First-principles data

ωB97M-V/C-PCM//B3LYP-D4 with no outer waters predicts that the aqueous half-reaction [SnF(OH)5]²⁻ + 2 H⁺ + 2 e⁻ ⇌ [SnF(OH)3]²⁻ + 2 H2O (remark: the same calculation in ωB97M-V/SMD missed its lab check) has a standard reduction potential E° versus the standard hydrogen electrode of -0.13 V.

ωB97M-V/SMD//B3LYP-D4 with no outer waters and a literature proton hydration energy gives the aqueous half-reaction [MoF4(H2O)2] + e⁻ ⇌ [MoF4(H2O)2]⁻ (remark: this method missed its lab check; the method's mean absolute error on like measurements is 0.49 V; a structure keeps a stray imaginary mode) a standard reduction potential E° versus the standard hydrogen electrode of -0.17 V.